Calculated properties

DFT-HSE06 run on a-ZrO2/a-SiO2 interface with a nearby oxygen vacancy, 3-coordinated site (all Zr) in amorphous ZrO2, 5.7 Å away from interface 2 (remark: one site in one model; this method missed its lab check; includes rebonding) finished: optical (vertical) transition level ε_opt(+1→0) with respect to the valence band maximum of amorphous ZrO2 = 4.57 eV, structural relaxation energy after vertical charging, q = +1 to q = 0 = 1.05 eV, optical (vertical) transition level ε_opt(0→+1) with respect to the valence band maximum of amorphous ZrO2 = 2.30 eV, structural relaxation energy after vertical charging, q = 0 to q = +1 = 1.22 eV, mass-weighted displacement ΔQ between charge states +1 and 0 = 5.7 amu^½ Å